Calculations on Hf2WPd in P4/mmm (+3% uniaxial strain along [110]) with HSE06 hybrid DFT yield a volume of 18.5 Å³/atom.
With r2SCAN meta-GGA, we obtain for Y4GaN5 (yttrium gallium nitride) in Immm a volume of 13.7 Å³/atom.
With HSEsol, we obtain for ZrPtIn intermetallic in P-62m a volume of 19.0 Å³/atom.
Calculations on Au3Ag3Sn2 intermetallic in P-6m2 with SevenNet-l3i5 (machine-learned potential) yield a volume of 19.7 Å³/atom.